Relaxed structures from a DFT study of Hf on Al's site next to Hf on Al's site in Al2O3 (R-3c)

They can include metastable forms and reference structures, such as a clean host or a free molecule. Learned potentials proposed many of the starting structures, and made any amorphous part.

A periodic cell (Al74Hf2O114, charge -1, net moment 1 μB), relaxed in r2SCAN:
190
Lattice="4.7594 10.9914 -4.332 7.1392 -9.6175 -4.332 -11.8986 -1.3739 -4.332" pbc="T T T"
O -0.732 -1.479 -11.91
O 1.651 0.112 -11.912
O -0.935 1.381 -11.891
Al -0.001 -0.001 -11.073
Al 0.003 -2.746 -10.59
Al -2.375 1.377 -10.58
Al 2.382 1.368 -10.6
O 3.094 -2.862 -9.762
O -4.009 -1.267 -9.758
O 0.725 -1.265 -9.757
O 5.505 -1.266 -9.767
O 3.308 -0.02 -9.789
O 0.729 1.261 -9.754
O 5.511 1.252 -9.799
O 3.108 2.857 -9.767
O -1.665 -5.363 -9.692
O -3.849 -4.083 -9.688
O 0.916 -4.126 -9.745
O -1.643 -2.852 -9.74
O -1.457 -0.004 -9.749
O -4.014 1.262 -9.744
O -1.656 2.862 -9.75
O -3.831 4.125 -9.747
O 0.924 4.123 -9.738
O -1.66 5.395 -9.734
Al 4.768 2.726 -8.963
Al -4.788 -5.456 -8.858
Al 0.002 -5.496 -8.897
Al -2.374 -1.374 -8.903
Al 2.382 -1.377 -8.93
Al 7.153 -1.381 -8.907
Al -4.747 2.746 -8.901
Al -0.004 2.751 -8.913
Al -2.382 6.878 -8.905
Al 4.787 -0.04 -8.469
Al -4.769 -8.222 -8.364
Al -2.383 -4.119 -8.397
Al 2.373 -4.122 -8.425
Al -4.755 -0.001 -8.424
Al -0.003 -0.001 -8.431
Al 9.525 -0.002 -8.425
Al -2.384 4.128 -8.423
Al 2.398 4.114 -8.415
Al -4.768 8.246 -8.426
O 4.089 1.447 -7.727
O 4.09 4.025 -7.653
O -0.924 -9.619 -7.589
O -3.109 -8.354 -7.56
O -0.729 -6.757 -7.573
O 1.456 -5.492 -7.578
O -5.506 -4.23 -7.56
O -0.726 -4.231 -7.57
O 4.008 -4.229 -7.569
O -3.095 -2.635 -7.566
O 1.642 -2.644 -7.588
O 6.397 -2.621 -7.575
O -5.627 -1.41 -7.599
O -0.917 -1.37 -7.582
O 3.848 -1.414 -7.639
O 8.601 -1.362 -7.575
O -3.108 -0.116 -7.584
O 1.664 -0.134 -7.635
O 6.425 -0.121 -7.597
O -5.46 1.498 -7.575
O -0.761 1.483 -7.616
O 8.8 1.482 -7.584
O 1.454 2.733 -7.605
O 6.264 2.731 -7.611
O -3.295 2.754 -7.579
O -5.464 4.022 -7.582
O -0.745 4.007 -7.607
O 8.782 4.011 -7.575
O -7.867 5.627 -7.576
O -3.114 5.614 -7.585
O 1.656 5.586 -7.556
O -5.677 6.874 -7.567
O -0.926 6.867 -7.579
O -3.108 8.136 -7.596
O -5.512 -6.748 -7.528
O -3.309 -5.476 -7.538
O -7.962 2.857 -7.452
Al 2.465 1.331 -6.865
Al 4.781 5.514 -6.768
Al -2.372 9.622 -6.765
Al -7.153 -6.869 -6.726
Al -2.383 -6.864 -6.727
Al 2.374 -6.873 -6.747
Al -4.746 -2.756 -6.735
Al -0.004 -2.75 -6.737
Al 4.753 -2.744 -6.742
Al 9.519 -2.719 -6.711
Al 7.169 1.349 -6.745
Al -7.108 1.421 -6.713
Al -2.393 1.366 -6.742
Al -4.757 5.5 -6.739
Al -0.03 5.484 -6.732
Al 4.874 2.752 -6.353
Al 2.392 -9.618 -6.269
Al 0 -5.496 -6.254
Al 4.728 -5.471 -6.25
Al -7.11 -1.363 -6.263
Al -2.383 -1.379 -6.256
Al 2.379 -1.404 -6.284
Al 7.145 -1.378 -6.253
Al -0.032 2.701 -6.282
Al -4.747 2.755 -6.253
Al -2.394 6.877 -6.26
Al 2.393 6.868 -6.255
Al 7.156 6.883 -6.255
Al -4.768 -5.501 -6.23
Al -9.605 2.79 -6.131
O 3.262 2.537 -5.735
O 3.207 0.019 -5.558
O 0.821 1.264 -5.543
O 3.448 5.604 -5.493
O 3.115 -8.134 -5.42
O 0.934 -6.877 -5.436
O 5.633 -6.853 -5.384
O -1.652 -5.608 -5.415
O 3.098 -5.604 -5.411
O -8.781 -3.993 -5.421
O -4.032 -4.015 -5.4
O 0.731 -4.018 -5.418
O 5.473 -4.002 -5.398
O -1.463 -2.753 -5.428
O 3.297 -2.76 -5.421
O -6.214 -2.746 -5.416
O -8.796 -1.464 -5.439
O -4.026 -1.493 -5.41
O 0.727 -1.505 -5.419
O 5.501 -1.501 -5.421
O -6.395 0.114 -5.388
O -1.676 0.1 -5.413
O -8.594 1.389 -5.39
O -3.845 1.368 -5.416
O 5.73 1.359 -5.446
O -6.379 2.638 -5.379
O -1.681 2.623 -5.42
O -4.032 4.237 -5.411
O 0.517 4.229 -5.443
O 5.524 4.227 -5.43
O -1.513 5.531 -5.397
O 0.735 6.745 -5.402
O 5.551 6.79 -5.401
O 3.107 8.361 -5.412
O 0.922 9.612 -5.421
O 7.808 -5.569 -5.268
Al 4.749 -8.247 -4.559
Al -2.372 -4.125 -4.569
Al 2.372 -4.12 -4.57
Al -9.538 0.008 -4.58
Al -4.757 -0.006 -4.573
Al -0.035 -0.036 -4.563
Al 4.795 -0.016 -4.607
Al -2.385 4.123 -4.571
Al 4.76 8.24 -4.568
Hf 2.362 4.006 -4.547
Al 2.389 -6.866 -4.104
Al -4.758 -2.757 -4.09
Al -0.002 -2.745 -4.096
Al 4.744 -2.741 -4.088
Al -7.136 1.37 -4.083
Al -2.393 1.375 -4.094
Hf 2.396 1.489 -4.116
Al -0.036 5.512 -4.056
Al 4.794 5.532 -4.1
O 1.666 -5.384 -3.257
O -0.914 -4.109 -3.287
O 1.651 -2.866 -3.251
O -5.48 -1.274 -3.262
O -0.792 -1.294 -3.262
O 4.023 -1.249 -3.261
O -3.126 2.86 -3.251
O 3.836 -4.116 -3.243
O -3.119 -2.877 -3.242
O 1.311 -0.109 -3.17
O -3.309 -0.004 -3.248
O -5.484 1.259 -3.246
O -0.766 1.268 -3.234
O 4.241 1.266 -3.22
O -0.971 4.136 -3.217
O 1.552 5.476 -3.105
O 1.497 2.958 -2.928
Al -2.398 -1.388 -2.409
Al 2.366 -1.373 -2.408
Al -0.116 2.744 -2.31
Al -0.023 -0.019 -1.895
O -1.667 -0.112 -1.074
O 0.913 -1.387 -1.045
O 0.669 1.471 -1.011
